Computed values

DFT-r2SCAN gives monoclinic Y6Au2Se (P21/c) an electrons per atom (filled shells, Y 4d) of 2.0, a band centre from the Fermi level (filled shells, Y 4d) of -1.68 eV, an electrons per atom (filled shells, Au 5d) of 9.5, a band centre from the Fermi level (filled shells, Au 5d) of -5.11 eV, an electrons per atom (filled shells, Se 4p) of 4.6 and a band centre from the Fermi level (filled shells, Se 4p) of -4.72 eV.
DFT-r2SCAN predicts that orthorhombic LiVN2 (Pna21) has an electron density of states mass of 2.5 m_e, an effective density of conduction states at 300 K of 1e+20 per cm³, a distance to the next conduction band of 0.00 eV, a hole mass of 1.7 m_e, a hole density of states mass of 4.6 m_e and an effective density of valence states at 300 K of 2.4e+20 per cm³.
DFT-r2SCAN gives orthorhombic Ag3In2Ga (Cmcm) a quadrupole coupling size (Ga) of 27.7 MHz and a highest NQR line (Ga) of 14.1 MHz.
DFT-r2SCAN predicts that rhombohedral CaLa2Ir9 (R-3m) has a mean Bader charge (Ca) of 1.45 e, a mean Bader charge (La) of 1.54 e and a mean Bader charge (Ir) of -0.50 e.
r2SCAN+rVV10 shifted to the HSE06 gap predicts that monoclinic Ca6Te5 (C2/m) has a refractive index at 589 nm (along b) of 1.71, a refractive index at 589 nm (nearly perpendicular to the ab plane) of 2.08 and a refractive index at 589 nm (at 10° from a) of 2.33.
DFT-r2SCAN predicts that tetragonal Ni2PtSi (P4/mmm) has a permittivity at 633 nm (ε1) of -8.5 and a permittivity at 633 nm (ε2) of 40.
DFT-r2SCAN predicts that Tl5YF8 (I-4) has an energy above hull of 24 meV/atom, a cohesive energy of 4.15 eV/atom, a density of 8.15 g/cm³ and a formation energy with spin-orbit coupling of -2.543 eV/atom.
r2SCAN+rVV10 predicts that orthorhombic Na2InCl5 (Cmcm) has a hole mass (along c) of 0.52 m_e and a hole mass (along b) of 8.6 m_e.
r2SCAN+rVV10 predicts that rhombohedral LaCuPBr (R-3m) has a field gradient Vzz (La) of 0.98 ×10²¹ V/m², a field gradient's asymmetry (La) of 0.00, a quadrupole coupling size (La) of 4.88 MHz, a highest NQR line (La) of 1.05 MHz, a field gradient Vzz (Cu) of 1.11 ×10²¹ V/m² and a field gradient's asymmetry (Cu) of 0.00.
DFT-r2SCAN predicts that Ni2PdPt (P4/mmm) has an absorption of a small sphere in water (400 to 700 nm) of 15 μm²/μm³ and an absorption of a small sphere in water (700 to 1350 nm) of 3.0 μm²/μm³.
DFT-r2SCAN predicts that monoclinic Hf2Te (C2/m) has a states at Fermi level with spin-orbit coupling of 0.60 per eV per atom.
DFT-r2SCAN predicts that trigonal Li2AuVO2 (P-3m1) has a states at the Fermi level of 0.34 per eV per atom.